{"formula": "trigonal Ta3NbS7Se", "sg": "P3m1, No. 156", "case": "-3% (0001) biaxial strain", "xc": "DFT (LDA)", "remark": "doubtful", "density of states within about 0.4 eV of the Fermi level [states/eV per atom]": 0.639}